Calculated properties

VSn2S6 in No. 164 (-1% biaxial strain in the (0001) plane) was studied in PBE+D3(BJ), where its relative change in the (0001) interplanar spacing equals 0.942 %.

HfSSe in P3m1 (+3% biaxial strain in the (0001) plane) was studied in PBE+D3(BJ), where its relative change in the (0001) interplanar spacing equals -1.319 %.

AuCuSn2 in No. 164 (+1.5% biaxial strain in the (0001) plane) was studied in GGA-PBEsol, where its relative change in the (0001) interplanar spacing equals -0.918 %.

Within PBE+D3(BJ), cinnabar-type mercuric selenide (-0.5% biaxial strain in the (0001) plane) is found to have a relative change in the (0001) interplanar spacing of 0.425 %.